Relaxed structures from a DFT study of Ga on Nb's site at the 1/2⟨111⟩ edge dislocation in Nb (Im-3m)

They can include metastable forms and reference structures, such as a clean host or a free molecule. Learned potentials proposed many of the starting structures, and made any amorphous part.

The defect in the dipole's cell (GaNb413), relaxed in PBEsol with the first 233 atoms held:
414
Lattice="32.6508 0 0 0.5205 27.8185 -2.6723 0 0 8.0168" pbc="T T T"
Nb 3.41 17.716 -1.375
Nb 6.192 17.789 -1.361
Nb 11.879 22.409 -1.353
Nb 14.924 26.809 -1.356
Nb 11.954 26.943 -1.353
Nb 9.033 27.004 -1.351
Nb 8.995 17.804 -1.336
Nb 11.789 17.762 -1.32
Nb 3.279 22.367 -1.34
Nb 6.155 22.422 -1.344
Nb 9.017 22.437 -1.348
Nb 3.171 26.859 -1.346
Nb 6.121 26.969 -1.348
Nb 3.302 5.685 -0.053
Nb 6.39 5.885 -0.086
Nb 30.233 0.993 -0.014
Nb 0.581 1.146 -0.026
Nb 15.481 1.141 0.003
Nb 3.584 1.307 -0.032
Nb 12.477 1.31 0.004
Nb 6.557 1.438 -0.029
Nb 9.505 1.443 -0.002
Nb 21.5 5.403 -0.008
Nb 24.36 5.384 -0.013
Nb 27.224 5.407 -0.016
Nb 18.624 5.462 0.002
Nb 30.104 5.469 -0.021
Nb 0.351 5.561 -0.037
Nb 15.724 5.557 0.021
Nb 12.765 5.692 0.037
Nb 16.091 10.279 -0.03
Nb 32.67 10.267 0.012
Nb 2.693 10.448 0
Nb 13.425 10.468 -0.014
Nb 5.356 10.669 -0.003
Nb 10.761 10.688 -0.009
Nb 8.059 10.792 -0.005
Nb 2.559 15.285 -0.034
Nb 13.566 15.306 0.016
Nb 5.293 15.411 -0.029
Nb 10.831 15.423 0.014
Nb 8.061 15.461 -0.008
Nb 5.227 20.105 -0.019
Nb 8.063 20.132 -0.009
Nb 10.899 20.116 -0.001
Nb 2.25 24.59 0.007
Nb 13.863 24.626 -0.031
Nb 5.172 24.683 -0.001
Nb 8.065 24.728 -0.011
Nb 10.952 24.707 -0.021
Nb 9.659 5.895 0.06
Nb 4.67 8.166 1.25
Nb 7.227 8.385 1.241
Nb 20.5 3.145 1.339
Nb 23.394 3.094 1.328
Nb 26.281 3.11 1.319
Nb 17.57 3.249 1.349
Nb 29.187 3.184 1.31
Nb 32.135 3.3 1.299
Nb 2.482 3.455 1.286
Nb 5.515 3.633 1.29
Nb 8.533 3.694 1.328
Nb 20.587 7.726 1.312
Nb 23.418 7.691 1.316
Nb 26.255 7.699 1.328
Nb 29.085 7.746 1.334
Nb 17.778 7.8 1.318
Nb 31.895 7.833 1.331
Nb 15.009 7.916 1.344
Nb 2.006 7.959 1.305
Nb 1.711 12.812 1.332
Nb 4.395 12.996 1.317
Nb 12.624 12.958 1.338
Nb 7.131 13.103 1.322
Nb 9.905 13.091 1.343
Nb 4.333 17.747 1.3
Nb 7.125 17.8 1.319
Nb 9.928 17.796 1.343
Nb 4.239 22.39 1.33
Nb 7.11 22.431 1.327
Nb 9.97 22.432 1.323
Nb 12.837 22.391 1.317
Nb 1.178 26.762 1.334
Nb 4.16 26.903 1.324
Nb 12.938 26.906 1.319
Nb 7.095 26.991 1.324
Nb 10.002 26.994 1.32
Nb 14.587 3.4 1.363
Nb 11.556 3.588 1.361
Nb 12.324 8.103 1.392
Nb 9.76 8.363 1.449
Nb 12.713 17.734 1.354
Nb 1.583 1.199 2.643
Nb 4.579 1.356 2.639
Nb 7.54 1.46 2.65
Nb 31.067 5.497 2.647
Nb 1.327 5.598 2.631
Nb 4.307 5.744 2.611
Nb 7.445 5.911 2.619
Nb 16.988 10.227 2.637
Nb 3.465 15.334 2.638
Nb 6.213 15.436 2.649
Nb 3.344 20.066 2.65
Nb 11.918 24.685 2.648
Nb 31.23 1.042 2.654
Nb 16.484 1.085 2.673
Nb 13.477 1.254 2.675
Nb 10.491 1.409 2.674
Nb 19.585 5.438 2.669
Nb 22.454 5.392 2.662
Nb 25.314 5.388 2.658
Nb 28.182 5.424 2.655
Nb 16.697 5.521 2.687
Nb 13.761 5.641 2.702
Nb 10.708 5.841 2.738
Nb 0.913 10.322 2.68
Nb 14.311 10.4 2.653
Nb 3.578 10.52 2.668
Nb 11.655 10.622 2.663
Nb 6.257 10.727 2.669
Nb 8.96 10.781 2.669
Nb 11.748 15.392 2.689
Nb 8.987 15.458 2.673
Nb 6.172 20.118 2.656
Nb 9.008 20.131 2.667
Nb 11.842 20.102 2.672
Nb 3.228 24.626 2.676
Nb 6.139 24.705 2.668
Nb 9.026 24.729 2.659
Nb 5.519 8.267 3.889
Nb 21.468 3.121 4.008
Nb 24.356 3.092 3.997
Nb 27.246 3.13 3.988
Nb 18.552 3.208 4.018
Nb 30.165 3.218 3.98
Nb 0.478 3.348 3.967
Nb 15.587 3.345 4.031
Nb 3.492 3.516 3.958
Nb 12.568 3.525 4.036
Nb 6.523 3.672 3.973
Nb 9.539 3.677 4.014
Nb 21.529 7.71 3.985
Nb 24.364 7.689 3.992
Nb 27.2 7.711 4.003
Nb 18.711 7.77 3.987
Nb 30.025 7.771 4.008
Nb 0.172 7.871 3.996
Nb 15.926 7.873 4.006
Nb 2.905 8.016 3.965
Nb 13.208 8.029 4.043
Nb 8.07 8.384 3.988
Nb 2.602 12.876 4
Nb 13.518 12.897 4.004
Nb 5.299 13.046 3.986
Nb 8.057 13.111 4.001
Nb 10.819 13.059 4.019
Nb 5.261 17.772 3.977
Nb 8.06 17.805 4
Nb 10.86 17.782 4.021
Nb 5.198 22.408 4.001
Nb 8.063 22.436 3.999
Nb 10.923 22.423 3.994
Nb 2.176 26.812 4.002
Nb 5.144 26.94 3.997
Nb 13.928 26.86 3.991
Nb 8.065 27.003 3.995
Nb 10.976 26.972 3.992
Nb 10.613 8.295 4.126
Nb 17.484 1.03 5.343
Nb 32.231 1.093 5.322
Nb 14.479 1.197 5.348
Nb 2.585 1.254 5.315
Nb 5.571 1.402 5.312
Nb 11.483 1.362 5.349
Nb 8.523 1.462 5.334
Nb 20.543 5.418 5.339
Nb 23.407 5.386 5.333
Nb 26.268 5.395 5.329
Nb 29.142 5.445 5.326
Nb 32.032 5.528 5.313
Nb 2.31 5.639 5.299
Nb 5.342 5.82 5.266
Nb 15.199 10.337 5.321
Nb 1.804 10.383 5.349
Nb 12.541 10.544 5.335
Nb 4.464 10.599 5.34
Nb 9.86 10.743 5.339
Nb 7.158 10.771 5.339
Nb 4.376 15.377 5.312
Nb 7.136 15.454 5.328
Nb 4.285 20.088 5.324
Nb 7.117 20.128 5.332
Nb 9.954 20.126 5.343
Nb 12.782 20.083 5.344
Nb 4.203 24.656 5.346
Nb 7.102 24.72 5.337
Nb 9.988 24.722 5.328
Nb 12.888 24.658 5.317
Nb 17.661 5.49 5.352
Nb 14.746 5.596 5.37
Nb 11.752 5.76 5.393
Nb 8.58 5.912 5.356
Nb 31.768 10.217 5.36
Nb 9.91 15.445 5.353
Nb 12.66 15.353 5.362
Nb 31.147 3.257 6.648
Nb 1.477 3.4 6.634
Nb 4.504 3.579 6.631
Nb 3.794 8.084 6.621
Nb 6.368 8.347 6.551
Nb 22.432 3.104 6.676
Nb 25.318 3.097 6.667
Nb 19.529 3.174 6.687
Nb 28.215 3.155 6.657
Nb 16.581 3.294 6.699
Nb 13.58 3.459 6.709
Nb 10.547 3.64 6.699
Nb 7.53 3.692 6.659
Nb 19.647 7.746 6.658
Nb 22.473 7.699 6.658
Nb 25.31 7.691 6.669
Nb 28.143 7.726 6.677
Nb 16.848 7.834 6.669
Nb 30.961 7.8 6.679
Nb 1.093 7.912 6.66
Nb 14.101 7.968 6.701
Nb 8.903 8.386 6.742
Nb 14.409 12.833 6.669
Nb 3.497 12.938 6.667
Nb 11.725 13.014 6.689
Nb 6.211 13.083 6.66
Nb 8.982 13.107 6.681
Nb 11.458 8.194 6.768
Nb 25.284 17.055 -1.359
Nb 27.977 17.231 -1.359
Nb 30.637 17.416 -1.371
Nb 0.67 17.583 -1.377
Nb 23.827 21.816 -1.361
Nb 20.626 22.096 -1.398
Nb 17.652 22.245 -1.382
Nb 14.753 22.341 -1.361
Nb 20.942 26.465 -1.367
Nb 17.935 26.644 -1.363
Nb 22.576 17.126 -1.339
Nb 19.922 17.317 -1.342
Nb 17.248 17.5 -1.331
Nb 14.544 17.655 -1.317
Nb 27.14 22 -1.296
Nb 30.139 22.172 -1.322
Nb 33.046 22.284 -1.334
Nb 23.896 26.336 -1.349
Nb 26.829 26.392 -1.324
Nb 29.817 26.552 -1.325
Nb 32.828 26.713 -1.334
Nb 21.815 19.612 -0.134
Nb 19.828 24.321 -0.051
Nb 24.352 0.808 -0.008
Nb 21.446 0.85 -0.005
Nb 27.264 0.864 -0.009
Nb 18.486 0.978 -0.004
Nb 21.573 10.049 -0.036
Nb 24.371 10.019 -0.018
Nb 27.171 10.044 0.003
Nb 18.807 10.142 -0.04
Nb 29.943 10.134 0.014
Nb 24.379 14.723 -0.019
Nb 21.633 14.801 -0.027
Nb 27.129 14.787 -0.008
Nb 29.831 14.931 -0.018
Nb 18.937 14.953 -0.012
Nb 16.261 15.135 0.003
Nb 32.51 15.111 -0.028
Ga 24.386 19.308 -0.025
Nb 19.205 19.821 -0.038
Nb 29.567 19.792 0.009
Nb 32.258 19.93 -0.019
Nb 2.408 20.037 -0.025
Nb 16.513 19.958 -0.009
Nb 13.715 20.059 0
Nb 22.875 24.104 -0.044
Nb 25.88 24.091 0.021
Nb 28.925 24.288 0.027
Nb 16.816 24.502 -0.043
Nb 31.939 24.464 0.02
Nb 26.96 19.588 0.103
Nb 20.693 12.448 1.298
Nb 23.45 12.37 1.307
Nb 26.221 12.386 1.332
Nb 28.972 12.477 1.34
Nb 17.981 12.591 1.305
Nb 31.68 12.631 1.339
Nb 15.302 12.771 1.318
Nb 23.48 17.065 1.324
Nb 26.191 17.112 1.303
Nb 20.792 17.254 1.325
Nb 28.851 17.293 1.309
Nb 18.136 17.442 1.342
Nb 31.527 17.474 1.303
Nb 1.579 17.631 1.293
Nb 24.912 21.814 1.322
Nb 21.613 22.022 1.265
Nb 18.62 22.203 1.294
Nb 1.359 22.311 1.335
Nb 15.717 22.315 1.307
Nb 24.868 26.333 1.332
Nb 21.931 26.411 1.308
Nb 18.937 26.588 1.307
Nb 30.818 26.606 1.344
Nb 15.924 26.758 1.313
Nb 15.455 17.609 1.351
Nb 28.127 22.068 1.371
Nb 31.106 22.214 1.354
Nb 27.817 26.44 1.351
Nb 22.721 19.507 2.452
Nb 22.502 10.033 2.641
Nb 19.722 10.1 2.632
Nb 0.756 15.171 2.642
Nb 20.129 19.752 2.613
Nb 0.543 19.969 2.648
Nb 20.848 24.244 2.627
Nb 17.817 24.444 2.625
Nb 14.841 24.592 2.639
Nb 22.419 0.823 2.667
Nb 25.318 0.814 2.662
Nb 19.48 0.928 2.667
Nb 28.246 0.903 2.662
Nb 25.305 10.019 2.661
Nb 28.099 10.066 2.68
Nb 30.859 10.172 2.686
Nb 22.53 14.725 2.657
Nb 25.298 14.732 2.656
Nb 28.041 14.814 2.664
Nb 19.828 14.893 2.655
Nb 30.724 14.992 2.65
Nb 17.151 15.073 2.671
Nb 14.468 15.253 2.684
Nb 25.244 19.416 2.729
Nb 27.778 19.645 2.726
Nb 30.441 19.842 2.676
Nb 17.416 19.923 2.663
Nb 14.651 20.03 2.673
Nb 23.881 24.089 2.652
Nb 26.889 24.155 2.69
Nb 29.929 24.351 2.7
Nb 32.93 24.509 2.686
Nb 22.732 21.915 3.937
Nb 21.609 12.41 3.972
Nb 24.374 12.362 3.99
Nb 27.142 12.402 4.009
Nb 18.879 12.538 3.974
Nb 29.879 12.524 4.013
Nb 16.192 12.709 3.986
Nb 32.575 12.691 4.009
Nb 24.382 17.035 3.99
Nb 21.703 17.181 3.992
Nb 27.065 17.163 3.99
Nb 19.031 17.383 4.006
Nb 29.742 17.356 3.98
Nb 32.42 17.533 3.969
Nb 16.356 17.558 4.021
Nb 2.491 17.675 3.967
Nb 13.633 17.696 4.027
Nb 26.014 21.898 4.048
Nb 19.625 22.147 3.963
Nb 29.13 22.117 4.026
Nb 32.083 22.248 4.013
Nb 2.319 22.342 4.005
Nb 16.678 22.28 3.976
Nb 13.795 22.369 3.987
Nb 22.914 26.366 3.987
Nb 25.85 26.353 4.013
Nb 19.938 26.53 3.977
Nb 28.818 26.499 4.023
Nb 16.928 26.702 3.984
Nb 31.824 26.66 4.014
Nb 23.535 19.421 5.237
Nb 23.386 0.811 5.338
Nb 26.287 0.836 5.335
Nb 20.466 0.885 5.337
Nb 29.236 0.947 5.333
Nb 23.437 10.02 5.32
Nb 26.24 10.031 5.342
Nb 20.646 10.071 5.306
Nb 17.894 10.181 5.307
Nb 23.459 14.736 5.323
Nb 26.229 14.715 5.323
Nb 20.723 14.83 5.319
Nb 28.937 14.874 5.33
Nb 18.045 15.015 5.338
Nb 31.619 15.05 5.319
Nb 1.655 15.231 5.312
Nb 21.001 19.676 5.263
Nb 18.331 19.871 5.312
Nb 31.354 19.895 5.326
Nb 1.471 20.005 5.319
Nb 15.578 19.997 5.343
Nb 24.873 24.082 5.341
Nb 21.864 24.177 5.304
Nb 18.823 24.386 5.293
Nb 15.827 24.548 5.306
Nb 29.026 10.094 5.357
Nb 15.366 15.194 5.352
Nb 28.644 19.722 5.376
Nb 27.905 24.216 5.367
Nb 30.937 24.407 5.367
Nb 1.268 24.554 5.353
Nb 26.054 19.49 5.528
Nb 22.529 12.391 6.648
Nb 19.784 12.491 6.645
Nb 25.298 12.368 6.672
Nb 28.06 12.438 6.685
Nb 17.084 12.649 6.654
Nb 30.782 12.574 6.686
Nb 0.817 12.753 6.68

The defect in the dipole's cell (GaNb413), relaxed in PBEsol with the first 234 atoms held:
414
Lattice="32.6508 0 0 0.5205 27.8185 -2.6723 0 0 8.0168" pbc="T T T"
Nb 6.192 17.789 -1.361
Nb 11.879 22.409 -1.353
Nb 14.924 26.809 -1.356
Nb 11.954 26.943 -1.353
Nb 9.033 27.004 -1.351
Nb 8.995 17.804 -1.336
Nb 11.789 17.762 -1.32
Nb 6.155 22.422 -1.344
Nb 9.017 22.437 -1.348
Nb 3.171 26.859 -1.346
Nb 6.121 26.969 -1.348
Nb 3.302 5.685 -0.053
Nb 6.39 5.885 -0.086
Nb 18.482 0.978 -0.004
Nb 0.581 1.146 -0.026
Nb 15.481 1.141 0.003
Nb 3.584 1.307 -0.032
Nb 12.477 1.31 0.004
Nb 6.557 1.438 -0.029
Nb 9.505 1.443 -0.002
Nb 21.5 5.403 -0.008
Nb 24.36 5.384 -0.013
Nb 27.224 5.407 -0.016
Nb 18.624 5.462 0.002
Nb 30.104 5.469 -0.021
Nb 0.351 5.561 -0.037
Nb 15.724 5.557 0.021
Nb 12.765 5.692 0.037
Nb 16.091 10.279 -0.03
Nb 32.67 10.267 0.012
Nb 2.693 10.448 0
Nb 13.425 10.468 -0.014
Nb 5.356 10.669 -0.003
Nb 10.761 10.688 -0.009
Nb 8.059 10.792 -0.005
Nb 13.566 15.306 0.016
Nb 5.293 15.411 -0.029
Nb 10.831 15.423 0.014
Nb 8.061 15.461 -0.008
Nb 5.227 20.105 -0.019
Nb 8.063 20.132 -0.009
Nb 10.899 20.116 -0.001
Nb 13.72 20.061 -0.001
Nb 13.863 24.626 -0.031
Nb 5.172 24.683 -0.001
Nb 8.065 24.728 -0.011
Nb 10.952 24.707 -0.021
Nb 9.659 5.895 0.06
Nb 4.67 8.166 1.25
Nb 7.227 8.385 1.241
Nb 20.5 3.145 1.339
Nb 23.394 3.094 1.328
Nb 26.281 3.11 1.319
Nb 17.57 3.249 1.349
Nb 29.187 3.184 1.31
Nb 32.135 3.3 1.299
Nb 2.482 3.455 1.286
Nb 5.515 3.633 1.29
Nb 8.533 3.694 1.328
Nb 20.587 7.726 1.312
Nb 23.418 7.691 1.316
Nb 26.255 7.699 1.328
Nb 29.085 7.746 1.334
Nb 17.778 7.8 1.318
Nb 31.895 7.833 1.331
Nb 15.009 7.916 1.344
Nb 2.006 7.959 1.305
Nb 15.299 12.77 1.318
Nb 4.395 12.996 1.317
Nb 12.624 12.958 1.338
Nb 7.131 13.103 1.322
Nb 9.905 13.091 1.343
Nb 4.333 17.747 1.3
Nb 7.125 17.8 1.319
Nb 9.928 17.796 1.343
Nb 4.239 22.39 1.33
Nb 7.11 22.431 1.327
Nb 9.97 22.432 1.323
Nb 12.837 22.391 1.317
Nb 1.178 26.762 1.334
Nb 15.924 26.755 1.314
Nb 4.16 26.903 1.324
Nb 12.938 26.906 1.319
Nb 7.095 26.991 1.324
Nb 10.002 26.994 1.32
Nb 14.587 3.4 1.363
Nb 11.556 3.588 1.361
Nb 12.324 8.103 1.392
Nb 9.76 8.363 1.449
Nb 12.713 17.734 1.354
Nb 1.583 1.199 2.643
Nb 4.579 1.356 2.639
Nb 7.54 1.46 2.65
Nb 31.067 5.497 2.647
Nb 1.327 5.598 2.631
Nb 4.307 5.744 2.611
Nb 7.445 5.911 2.619
Nb 16.988 10.227 2.637
Nb 3.465 15.334 2.638
Nb 6.213 15.436 2.649
Nb 14.843 24.587 2.638
Nb 11.918 24.685 2.648
Nb 31.23 1.042 2.654
Nb 16.484 1.085 2.673
Nb 13.477 1.254 2.675
Nb 10.491 1.409 2.674
Nb 19.585 5.438 2.669
Nb 22.454 5.392 2.662
Nb 25.314 5.388 2.658
Nb 28.182 5.424 2.655
Nb 16.697 5.521 2.687
Nb 13.761 5.641 2.702
Nb 10.708 5.841 2.738
Nb 0.913 10.322 2.68
Nb 14.311 10.4 2.653
Nb 3.578 10.52 2.668
Nb 11.655 10.622 2.663
Nb 6.257 10.727 2.669
Nb 8.96 10.781 2.669
Nb 14.467 15.253 2.684
Nb 11.748 15.392 2.689
Nb 8.987 15.458 2.673
Nb 6.172 20.118 2.656
Nb 9.008 20.131 2.667
Nb 11.842 20.102 2.672
Nb 3.228 24.626 2.676
Nb 6.139 24.705 2.668
Nb 9.026 24.729 2.659
Nb 5.519 8.267 3.889
Nb 21.468 3.121 4.008
Nb 24.356 3.092 3.997
Nb 27.246 3.13 3.988
Nb 18.552 3.208 4.018
Nb 30.165 3.218 3.98
Nb 0.478 3.348 3.967
Nb 15.587 3.345 4.031
Nb 3.492 3.516 3.958
Nb 12.568 3.525 4.036
Nb 6.523 3.672 3.973
Nb 9.539 3.677 4.014
Nb 21.529 7.71 3.985
Nb 24.364 7.689 3.992
Nb 27.2 7.711 4.003
Nb 18.711 7.77 3.987
Nb 30.025 7.771 4.008
Nb 0.172 7.871 3.996
Nb 15.926 7.873 4.006
Nb 2.905 8.016 3.965
Nb 13.208 8.029 4.043
Nb 8.07 8.384 3.988
Nb 2.602 12.876 4
Nb 13.518 12.897 4.004
Nb 5.299 13.046 3.986
Nb 8.057 13.111 4.001
Nb 10.819 13.059 4.019
Nb 13.632 17.699 4.026
Nb 5.261 17.772 3.977
Nb 8.06 17.805 4
Nb 10.86 17.782 4.021
Nb 5.198 22.408 4.001
Nb 8.063 22.436 3.999
Nb 10.923 22.423 3.994
Nb 13.797 22.369 3.985
Nb 2.176 26.812 4.002
Nb 5.144 26.94 3.997
Nb 13.928 26.86 3.991
Nb 8.065 27.003 3.995
Nb 10.976 26.972 3.992
Nb 10.613 8.295 4.126
Nb 17.484 1.03 5.343
Nb 32.231 1.093 5.322
Nb 14.479 1.197 5.348
Nb 2.585 1.254 5.315
Nb 5.571 1.402 5.312
Nb 11.483 1.362 5.349
Nb 8.523 1.462 5.334
Nb 20.543 5.418 5.339
Nb 23.407 5.386 5.333
Nb 26.268 5.395 5.329
Nb 29.142 5.445 5.326
Nb 32.032 5.528 5.313
Nb 2.31 5.639 5.299
Nb 5.342 5.82 5.266
Nb 17.893 10.18 5.306
Nb 15.199 10.337 5.321
Nb 1.804 10.383 5.349
Nb 12.541 10.544 5.335
Nb 4.464 10.599 5.34
Nb 9.86 10.743 5.339
Nb 7.158 10.771 5.339
Nb 4.376 15.377 5.312
Nb 7.136 15.454 5.328
Nb 4.285 20.088 5.324
Nb 7.117 20.128 5.332
Nb 9.954 20.126 5.343
Nb 12.782 20.083 5.344
Nb 4.203 24.656 5.346
Nb 7.102 24.72 5.337
Nb 9.988 24.722 5.328
Nb 12.888 24.658 5.317
Nb 17.661 5.49 5.352
Nb 14.746 5.596 5.37
Nb 11.752 5.76 5.393
Nb 8.58 5.912 5.356
Nb 9.91 15.445 5.353
Nb 12.66 15.353 5.362
Nb 31.147 3.257 6.648
Nb 1.477 3.4 6.634
Nb 4.504 3.579 6.631
Nb 3.794 8.084 6.621
Nb 6.368 8.347 6.551
Nb 22.432 3.104 6.676
Nb 25.318 3.097 6.667
Nb 19.529 3.174 6.687
Nb 28.215 3.155 6.657
Nb 16.581 3.294 6.699
Nb 13.58 3.459 6.709
Nb 10.547 3.64 6.699
Nb 7.53 3.692 6.659
Nb 19.647 7.746 6.658
Nb 22.473 7.699 6.658
Nb 25.31 7.691 6.669
Nb 28.143 7.726 6.677
Nb 16.848 7.834 6.669
Nb 30.961 7.8 6.679
Nb 1.093 7.912 6.66
Nb 14.101 7.968 6.701
Nb 8.903 8.386 6.742
Nb 14.409 12.833 6.669
Nb 3.497 12.938 6.667
Nb 11.725 13.014 6.689
Nb 6.211 13.083 6.66
Nb 8.982 13.107 6.681
Nb 11.458 8.194 6.768
Nb 22.614 17.144 -1.355
Nb 27.975 17.203 -1.353
Nb 30.646 17.41 -1.366
Nb 0.678 17.582 -1.377
Nb 3.412 17.714 -1.377
Nb 23.731 21.888 -1.393
Nb 20.602 22.099 -1.387
Nb 17.645 22.239 -1.373
Nb 14.755 22.34 -1.362
Nb 23.897 26.348 -1.36
Nb 20.93 26.485 -1.371
Nb 17.925 26.649 -1.364
Nb 25.294 17.041 -1.35
Nb 19.931 17.326 -1.343
Nb 17.26 17.506 -1.328
Nb 14.55 17.656 -1.319
Nb 27.01 21.932 -1.288
Nb 30.103 22.16 -1.32
Nb 33.047 22.286 -1.334
Nb 3.28 22.37 -1.342
Nb 26.834 26.375 -1.334
Nb 29.809 26.543 -1.326
Nb 32.82 26.71 -1.335
Nb 24.42 19.422 -0.063
Nb 21.884 19.608 -0.104
Nb 19.815 24.334 -0.054
Nb 24.359 0.808 -0.013
Nb 21.448 0.855 -0.011
Nb 27.266 0.86 -0.015
Nb 30.227 0.989 -0.016
Nb 21.572 10.049 -0.035
Nb 24.368 10.016 -0.017
Nb 27.169 10.045 0.005
Nb 18.806 10.141 -0.038
Nb 29.945 10.127 0.016
Nb 24.376 14.73 -0.014
Nb 27.142 14.739 -0.015
Nb 21.629 14.793 -0.025
Nb 29.841 14.922 -0.014
Nb 18.943 14.96 -0.01
Nb 16.263 15.137 0.003
Nb 32.518 15.105 -0.027
Nb 2.56 15.284 -0.033
Nb 19.243 19.818 -0.043
Nb 29.555 19.777 0.022
Nb 32.281 19.939 -0.023
Nb 2.409 20.04 -0.027
Nb 16.508 19.955 -0.007
Nb 22.855 24.144 -0.038
Nb 25.862 24.097 0.001
Nb 28.895 24.259 0.022
Nb 16.811 24.5 -0.043
Nb 31.923 24.454 0.019
Nb 2.248 24.594 0.005
Nb 26.952 19.527 0.186
Nb 23.446 12.378 1.313
Nb 26.217 12.379 1.338
Nb 20.692 12.453 1.303
Nb 28.971 12.471 1.347
Nb 17.981 12.595 1.306
Nb 31.681 12.626 1.341
Nb 1.71 12.811 1.333
Nb 23.483 17.098 1.332
Nb 26.197 17.079 1.314
Nb 20.823 17.261 1.328
Nb 28.883 17.281 1.316
Nb 18.151 17.445 1.338
Nb 31.542 17.47 1.3
Nb 1.583 17.631 1.294
Nb 24.855 21.822 1.344
Nb 21.618 22.042 1.266
Nb 18.624 22.202 1.286
Nb 31.107 22.213 1.347
Nb 1.358 22.32 1.335
Nb 15.715 22.307 1.306
Nb 24.879 26.334 1.322
Nb 21.93 26.428 1.301
Nb 27.816 26.424 1.344
Nb 18.931 26.592 1.306
Nb 30.812 26.599 1.343
Nb 15.457 17.609 1.352
Nb 28.117 22.038 1.38
Nb 22.714 19.563 2.526
Nb 22.501 10.033 2.642
Nb 19.723 10.107 2.633
Nb 22.543 14.772 2.649
Nb 0.759 15.167 2.643
Nb 20.119 19.765 2.625
Nb 3.348 20.066 2.647
Nb 23.86 24.088 2.631
Nb 20.819 24.272 2.619
Nb 17.803 24.453 2.624
Nb 22.423 0.828 2.662
Nb 25.325 0.816 2.658
Nb 19.478 0.934 2.665
Nb 28.246 0.896 2.66
Nb 25.302 10.022 2.663
Nb 28.098 10.065 2.682
Nb 30.857 10.173 2.688
Nb 25.295 14.727 2.662
Nb 28.038 14.822 2.669
Nb 19.837 14.901 2.658
Nb 30.732 14.984 2.654
Nb 17.158 15.078 2.671
Ga 25.293 19.315 2.687
Nb 30.485 19.844 2.676
Nb 17.441 19.914 2.658
Nb 0.539 19.972 2.651
Nb 14.651 20.028 2.671
Nb 26.865 24.114 2.696
Nb 29.915 24.336 2.698
Nb 32.924 24.51 2.687
Nb 27.861 19.64 2.766
Nb 22.596 21.984 3.94
Nb 21.605 12.419 3.975
Nb 24.369 12.365 3.989
Nb 27.138 12.405 4.013
Nb 18.88 12.541 3.976
Nb 29.88 12.518 4.017
Nb 16.194 12.712 3.986
Nb 32.577 12.688 4.011
Nb 24.393 17.05 3.996
Nb 27.098 17.146 3.976
Nb 21.7 17.205 3.995
Nb 29.755 17.347 3.982
Nb 19.038 17.387 4.01
Nb 32.435 17.527 3.974
Nb 16.363 17.559 4.019
Nb 2.496 17.675 3.965
Nb 25.924 21.82 4.024
Nb 29.108 22.114 4.04
Nb 19.591 22.159 3.961
Nb 2.321 22.344 4.005
Nb 16.681 22.277 3.974
Nb 32.076 22.255 4.024
Nb 25.85 26.341 4.003
Nb 22.918 26.382 3.977
Nb 19.932 26.539 3.976
Nb 28.806 26.478 4.018
Nb 16.921 26.705 3.982
Nb 31.814 26.655 4.012
Nb 23.62 19.478 5.131
Nb 23.393 0.81 5.334
Nb 26.293 0.83 5.33
Nb 20.465 0.891 5.336
Nb 29.232 0.94 5.33
Nb 23.432 10.024 5.32
Nb 26.235 10.027 5.342
Nb 20.642 10.072 5.307
Nb 23.443 14.708 5.336
Nb 26.215 14.745 5.335
Nb 20.731 14.847 5.326
Nb 28.947 14.855 5.337
Nb 18.048 15.017 5.339
Nb 31.624 15.047 5.322
Nb 1.658 15.227 5.313
Nb 21.035 19.692 5.267
Nb 18.338 19.876 5.327
Nb 31.36 19.89 5.343
Nb 1.478 20.008 5.318
Nb 15.584 19.994 5.341
Nb 24.868 24.082 5.329
Nb 21.838 24.201 5.299
Nb 18.805 24.394 5.294
Nb 15.822 24.548 5.307
Nb 29.022 10.093 5.358
Nb 31.767 10.216 5.359
Nb 15.368 15.199 5.351
Nb 26.137 19.428 5.439
Nb 28.673 19.705 5.385
Nb 27.88 24.191 5.364
Nb 30.919 24.399 5.369
Nb 1.263 24.553 5.354
Nb 19.784 12.495 6.647
Nb 22.524 12.388 6.652
Nb 25.294 12.365 6.672
Nb 28.057 12.429 6.689
Nb 30.783 12.571 6.688
Nb 0.819 12.749 6.681
Nb 17.086 12.652 6.655
